First-principles data

[transition-state theory on r²SCAN+rVV10] H-passivated Si(001)-2×1, except at the reaction site, with a single C atom in the closest non-bonded top-layer site of the same type, reaction SiH2Cl2(g) → SiH2Cl* + Cl* (dissociative adsorption) at the two atoms of one dimer (bare Si and bare Si), lateral cell area of 2.36 nm² (remark: this method missed its lab check on barriers): log10 r (r in s⁻¹ per free site), from the gas phase at 1 Torr and 400 °C = 2.9, log10 r (r in s⁻¹ per free site), from the gas phase at 1 Torr and 600 °C = 2.6, log10 r (r in s⁻¹ per free site), from the gas phase at 1 Torr and 800 °C = 2.5, log10 r (r in s⁻¹ per free site), from the gas phase at 1 Torr and 1000 °C = 2.4, log10(k/s⁻¹) from the adsorbed state at 400 °C = 10.8, log10(k/s⁻¹) from the adsorbed state at 600 °C = 11.0
[HSE06 on r²SCAN geometries] amorphous 2:1:2 indium-gallium-zinc oxide, O atom (bonded to 2 In and 1 Zn; 2.98 Å from the defect) at interstitial H (charge -1; as a hydroxyl; nearest metals Zn at 2.3 Å, Ga at 2.5 Å, Ga at 2.5 Å, Zn at 2.6 Å and Zn at 2.8 Å) (remark: such values missed their lab check; a learned potential made the glass; metals trap two of the electrons, and in HSE06 such forms are almost never as stable as charge +1): nuclear quadrupole coupling constant C_Q of ¹⁷O = 4.24 MHz
[r²SCAN] excess Co atom dissolved in porous OSG (SiCOH) at two methyl groups per three Si, q = +2, midgap Fermi level, mean over the most stable site in each supercell (remark: not checked against measurements; the glass is a bond-switching model): formation energy with μ_Co = E(bulk Co) = 4.73 eV, solution energy with a gas-phase Co atom as reference = 0.11 eV
[B2GP-PLYP-D3(BJ)//ωB97X-D3(BJ)] the gas-phase dissociative ionization e⁻ + C5Me5H → C5Me5 + H⁺ + 2 e⁻, parent molecule: pentamethylcyclopentadiene (remark: this method's mean absolute error is over its lab check's limit): thermochemical threshold Eth(0 K) = 16.85 eV
[rev-vdW-DF2] AlH₂(N(CH₃)₃)* → AlH₂* + N(CH₃)₃* on Al/Ni-terminated NiAl(110) (remark: this method puts whole depositions too far uphill): reaction energy with each species adsorbed separately = 0.13 eV
[ωB97X-D3(BJ)] gaseous BMe(NH3)⁺, doublet, cation of: ammine(methyl)boron: r(B-C) = 1.522 Å, r(B-N) = 1.561 Å, θ_C-B-N = 123 degrees
[ωB97X-D3(BJ)] gaseous GaH2(OiPr)⁻, doublet, anion of: dihydrido(isopropoxo)gallium: shortest center-to-ligand Ga-H distance = 1.617 Å, max. central atom-ligand distance d(Ga-H) = 1.630 Å, r(Ga-O) = 1.895 Å, angle between two Ga–H bonds = 115 degrees, θ_H-Ga-O = 106 degrees
[ωB97X-D3(BJ)] gaseous Ru(CO)2⁻, doublet, anion of: dicarbonylruthenium: center–ligand internuclear distance R(Ru–C) = 1.844 Å, angle between two Ru–C bonds = 123 degrees
[transition-state theory on rev-vdW-DF2//r²SCAN+rVV10] amorphous Al₂O₃ with 7.2×10¹⁴ OH/cm², reaction C6H6O3P* + H* → C6H6 + HO3P* at a full inhibitor layer of phenylphosphonic acid (bound by PhPO3H2 + OH* → PC6H6O3* + H2O; 3.6 per nm²), slab cell with a surface area of 1.11 nm² (remark: r2SCAN+rVV10 missed its lab check on layers' densities and losses; one patch of a glass that a learned potential made; the slab has a lower form): Arrhenius desorption energy E_des of the gaseous product, T = 250 °C = 0.37 eV, log10 k in s⁻¹ for the product desorption step at 250 °C = 11.4
[HSE] nitrogen-on-oxygen substitutional defect in In₂O₃ (amorphous), mean across sites (remark: a learned potential made the glass; not checked against measurements, and a related check on crystals missed; the RPA puts such levels lower in energy): transition level ε(+1/-1) measured down from the CBM = 0.29 eV
[rev-vdW-DF2] H-transfer step from adsorbed CHNH₂ to the W(110) surface, CHNH₂* → CNH₂* + H* (remark: this method missed its lab check): intrinsic activation energy of the surface step, from the adsorbed reactant = 0.29 eV
[GGA-PBEsol] sphalerite-type Ga₀.₇₅Sc₀.₂₅N with Y occupying 12.5% of the cation sublattice, no applied stress, one SQS realization with cell contents Ga₃₀Sc₁₂Y₆N₄₈ (remark: not checked against measurements): cell length a = 4.674 Å